PBEsol gives strontium cobalt oxide (SrCo2O4) (space group No. 62) a rigidity modulus of 101 GPa and an elastic modulus (E) of 259 GPa.